Simulation summary

triclinic C15H11CrNO3 [P-1] by r2SCAN+rVV10 → N-site Vzz -8.13 ×10²¹ V/m², EFG asymmetry parameter η at the N site 0.30, magnitude of the N quadrupole coupling constant 4.02 MHz, highest pure quadrupole resonance frequency of nitrogen 3.31 MHz, Cr-site Vzz 3.88 ×10²¹ V/m², EFG asymmetry parameter η at the Cr site 0.03
hexagonal Sc2RhSi3 [P6_3/mmc] by r2SCAN → first-neighbor distance r(Rh–Si) 2.31 Å, first-neighbor distance r(Sc–Si) 2.89 Å